Computed values

Q: What does ωB97M-V//PBE0-D3(BJ) give for the gas-phase reaction BiMe2(OSiMe3) → BiMe2 + OSiMe3 (remark: not checked against measurements)?
A: The bond dissociation enthalpy at 298 K is 319.4 kJ/mol, the Gibbs energy of reaction at 298 K and 1 bar is 268 kJ/mol, the Gibbs energy of reaction at 500 K and 1 bar is 230 kJ/mol and the Gibbs energy of reaction at 700 K and 1 bar is 192 kJ/mol.

Task: estimate the optB88-vdW//r²SCAN+rVV10 result for tricarbonyl(2,3-dimethylbutadiene)ruthenium adsorbed on a-Si₃N₄ with 4.3 NH₂/nm² and 4.3 NH/nm² (simulation cell cross-section 1.16 nm²) (remark: not checked against measurements; one patch of a glass that a learned potential made; the slab has a lower form).
Answer: molecular adsorption energy (negative if bound) -0.92 eV